Compound & Space group & Theory & Result \\
\hline
Ni5SbAs & P4/mmm & r2SCAN & optical dielectric constant (real part, 633 nm) -2.0; ε$_2$ at 633 nm 18 \\
ZrPt$_9$Zn$_2$ & P4/mmm & r2SCAN & mean Bader atomic volume of zirconium 11.2 Å^3; mean Bader atomic volume of platinum 16.9 Å^3; mean Bader atomic volume of zinc 9.9 Å^3 \\
Pd$_6$CuBi & P4/mmm & r2SCAN & average net Bader charge per Pd atom -0.17 e; average net Bader charge per Cu atom 0.29 e; average net Bader charge per Bi atom 0.71 e \\
Sr$_2$AuZn$_3$Sn$_4$ & P$\bar{4}$m2 & r2SCAN & color coordinate L* 80; CIE a* -2; CIELAB b* (+ yellow, − blue) 0.00; CIELAB chroma 2 \\